Calculated properties

| Compound | Symmetry | Method | Result |
|---|---|---|---|
| La₂Sc₃Ge₄ | P2₁/c, no. 14 | r²SCAN | ρλ figure of merit along the worst transport axis 49.7 ×10⁻¹⁶ Ω m² |
| Mg₂CuAu₄ | I4/mmm, no. 139 | r²SCAN | ρλ figure of merit along the worst transport axis 14.9 ×10⁻¹⁶ Ω m² |
| Pd2CuIn | I4/mmm | r²SCAN | ρλ figure of merit along the worst transport axis 14.2 ×10⁻¹⁶ Ω m² |
| MoNi5Zn4 | P4/mmm | r²SCAN | ρλ figure of merit along the worst transport axis 11.9 ×10⁻¹⁶ Ω m² |
| EuTiN₂ | Pmmn, no. 59 | r²SCAN | ρλ figure of merit along the worst transport axis 339 ×10⁻¹⁶ Ω m²; current spin polarization -28 % |
| Fe₃NiPt₄ | Pmma, no. 51 | r²SCAN | ρλ figure of merit along the worst transport axis 16.3 ×10⁻¹⁶ Ω m²; current spin polarization 83 % |
| Ti₃Rh₂Au₃ | P-62m, no. 189 | r²SCAN | ρλ figure of merit along the worst transport axis 18.1 ×10⁻¹⁶ Ω m² |
| La4InSi3 | Pmm2 | r²SCAN | ρλ figure of merit along the worst transport axis 71.3 ×10⁻¹⁶ Ω m²; current spin polarization 1 % |